r2SCAN run on HfSnO4 in I41/amd, tetragonal finished: highest zone-centre vibration of the computed cell = 863.9 cm⁻¹
PBEsol run on Al2O3 in Pbcn finished: highest zone-centre vibration of the computed cell = 786.0 cm⁻¹
HSE06 run on Li3NbV2Co3Al3 in Imm2 finished: highest zone-centre vibration of the computed cell = 565.0 cm⁻¹, energy of mixing from LiNbCoAl and LiVCoAl in the F-43m structure = 10.36 meV/atom
PET-OMat-S (machine-learned potential) run on NiCN2 in P-6m2, hexagonal finished: highest zone-centre vibration of the computed cell = 2020 cm⁻¹
LDA run on BeHF in I212121, orthorhombic (remark: doubtful: it relaxed to a cell whose proportions differ from the given one's by over 8%) finished: highest zone-centre vibration of the computed cell = 1994 cm⁻¹
PET-MAD-S 1.6 (machine-learned potential) run on Sr3MgAg2 in P4/mmm finished: highest zone-centre vibration of the computed cell = 167.8 cm⁻¹
r2SCAN run on MnCr2Se4 in P-1, triclinic, (001) plane strained biaxially by -3%, remaining dimensions unchanged (remark: doubtful) finished: highest zone-centre vibration of the computed cell = 304.3 cm⁻¹, largest spin moment on one atom = 4.317 μB, energy relative to the unstrained cell = 19.39 meV/atom, mean in-plane stress, positive in tension = -5.427 GPa
PBEsol run on ordered CdS0.2Te0.8 in Imm2, orthorhombic finished: highest zone-centre vibration of the computed cell = 260.4 cm⁻¹
HSE06 run on AlInSi2O7 in C2, monoclinic finished: highest zone-centre vibration of the computed cell = 1106 cm⁻¹, energy of mixing from In2Si2O7 and Al2Si2O7 in the C2/m structure = -2.439 meV/atom
PET-OMAD-S (machine-learned potential) run on β-MoGe2 finished: highest zone-centre vibration of the computed cell = 250.6 cm⁻¹
HSE06 run on K2GaCoO4 in Pm, monoclinic, constrained to the K2AuCoO4 lattice finished: highest zone-centre vibration of the computed cell = 656.3 cm⁻¹, largest spin moment on one atom = 1.842 μB
r2SCAN+D3(BJ)-ATM run on SrBiO3 in R3, rhombohedral finished: highest zone-centre vibration of the computed cell = 592.4 cm⁻¹
r2SCAN run on CdZnAlIn3O8 in R3m, rhombohedral finished: highest zone-centre vibration of the computed cell = 680.5 cm⁻¹
PET-OMat-S (machine-learned potential) run on ordered W0.5Mo0.5Si2 in P4/mmm, tetragonal finished: highest zone-centre vibration of the computed cell = 430.8 cm⁻¹
r2SCAN run on RaO2 in C2/m finished: highest zone-centre vibration of the computed cell = 890.2 cm⁻¹
r2SCAN run on Cd4Hg2S3Te2Se in Cm, monoclinic finished: highest zone-centre vibration of the computed cell = 277.1 cm⁻¹, energy of mixing from Cd4Hg2S3Te3 and Cd4Hg2S3Se3 in the Cm structure = 8.954 meV/atom
r2SCAN run on AlIn3SnO8 in Cm, monoclinic finished: highest zone-centre vibration of the computed cell = 777.9 cm⁻¹, energy of mixing from In4SnO8 and Al4SnO8 in the C2/m structure = 5.058 meV/atom
PET-OMAD-S (machine-learned potential) run on zinc-blende PbSe finished: highest zone-centre vibration of the computed cell = 129.1 cm⁻¹
PET-MAD-S 1.6 (machine-learned potential) run on Li2ThGeSe3S in Pm finished: highest zone-centre vibration of the computed cell = 275.3 cm⁻¹
r2SCAN run on Sn2GeSi2C in Cm, monoclinic finished: highest zone-centre vibration of the computed cell = 787.3 cm⁻¹, energy of mixing from Ge3Si2C and Sn3Si2C in the Imm2 structure = 101.2 meV/atom
CAM-B3LYP+SOC run on SrCaSn in Pnma finished: highest zone-centre vibration of the computed cell = 194.3 cm⁻¹
r2SCAN run on Ra2SrSe3 in Immm, orthorhombic finished: highest zone-centre vibration of the computed cell = 141.2 cm⁻¹
r2SCAN run on In3Al2Sb5 in Cm finished: highest zone-centre vibration of the computed cell = 308.1 cm⁻¹
HSE06 run on KRbZrClI3Br2 in P1, triclinic finished: highest zone-centre vibration of the computed cell = 297.7 cm⁻¹, energy of mixing from Rb2ZrClI3Br2 and K2ZrClI3Br2 in the Cm structure = 0.097 meV/atom